crystal	case	functional	remark	result
amorphous In-Ga-Zn oxide (In:Ga:Zn = 4:1:1)	hydroxyl's O at interstitial H (charge -1; with two electrons trapped on metals)	r²SCAN ΔSCF	a learned potential made the glass; some sites may ionize in a larger cell; some sites aren't minima in HSE06; most sites include a lasting rearrangement of the glass; most sites are probably less stable than at charge +1	O 1s XPS BE shift variability between sites (1 SD, n = 30) 0.54 eV
amorphous ternary oxide containing indium and zinc in a mole ratio of 1 to 5	hydroxyl's O at interstitial H (charge +1)	LAK ΔSCF on r²SCAN geometries	a learned potential made the glass; some sites include a lasting rearrangement of the glass	O 1s XPS BE shift variability between sites (1 SD, n = 27) 0.39 eV